Computed values

crystal  case  functional  remark  result
oxygen vacancy with incorporated nitrogen near the interface between amorphous HfO$_{2}$ and the amorphous SiO$_{2}$ beneath it  2.0 Å deep in a-HfO$_{2}$, measured from interface 1  r²SCAN  one site in one model; the glass itself may hold the carrier; the passivant doesn't stay bonded at the defect; the defect moves or rebonds away from this site; a nearby site is lower; a lower state of another sort isn't counted; includes a wider rearrangement of the stack; an unsure charge correction; the same calculation in HSE06 missed its lab check  thermodynamic transition level ε(+5/+4) relative to the valence band maximum of amorphous HfO$_{2}$ 0.25 eV
oxygen vacancy near the a-HfO$_{2}$/a-Al$_{2}$O$_{3}$ interface  z = 1.9 Å into a-Al$_{2}$O$_{3}$ (z = 0 at interface 1), bonding neighbors: 3 Al  TASK  one site in one model; not converged with the cell's size; a lower structure may be missing; the same calculation in HSE06 missed its lab check  thermodynamic transition level ε(+2/0) relative to the valence band maximum of amorphous HfO$_{2}$ 3.56 eV